DFT results

ordered BaMg0.75Zn0.25Ge (space group No. 44) was studied in r²SCAN, where its mean distance from Mg to its 3 nearest neighbours equals 2.702 Å.